DFT results

Compound  Symmetry  Case  experiment  Functional  Remark  Result
hexagonal Li3Sb  P63/mmc  -  band gap = 1.0 eV (α, Na3As type, thermal gap, approximate)  HSE  -  computed bandgap energy 0.95 eV
Nb3S4  P6_3/m, hexagonal  -  -  r²SCAN  -  width of the hyperbolic energy window 0.00 eV; chroma 4; L* colour parameter 71; CIELAB a* -4; b* (yellowness/blueness) 0.00; plasma energy (minimum over polarisation directions) 0.87 eV
BaCuScTe3  Cmcm  temperature: 300  -  self-consistent phonons (a learned potential corrected by r²SCAN, on DFT's structure as the potential relaxed it when warm)  -  minimum static SCPH frequency in the supercell at 300 K with a machine-learned potential corrected to r2SCAN 20 cm⁻¹; lowest static phonon frequency among unit-cell-doubling modes at 300 K from SCPH using an r²SCAN-corrected interatomic potential 20 cm⁻¹; static frequency of the lowest-lying zone-centre optic mode at 300 K by SCPH with an interatomic potential corrected to the r2SCAN level 43 cm⁻¹; anharmonicity score σ^A at 300 K from SCPH using an r2SCAN-corrected MLIP 0.30; volume at 300 K from SCPH with an r2SCAN-corrected machine-learned potential 30.04 Å3/atom; vibrational free energy at 300 K from SCPH with an r2SCAN-corrected potential -57.8 meV/atom
Sn2BO3Br  P321, trigonal  gap: HSE06, wavelength: 589, thickness: 500  -  an independent-particle absorption spectrum (r²SCAN+rVV10, shifted to HSE06's gap)  -  νd 13.0
GaInSe2S  Cc, monoclinic  -  -  GW (G₀W₀@r²SCAN)  -  computed bandgap energy 2.15 eV
CaMgGe  Pnma  -  -  r²SCAN+rVV10  -  theoretical density 3.31 g/cc; energy above the lowest-energy combination of other phases -94 meV/atom; E_coh 3.37 eV atom⁻¹
ScHgCsSe3  Pnma, orthorhombic  -  -  r²SCAN+rVV10  without LO-TO splitting  highest optical phonon frequency at Γ 269 cm⁻¹
BeTlF3  Cmc2_1, orthorhombic  -  -  r²SCAN  -  static relative permittivity 11.0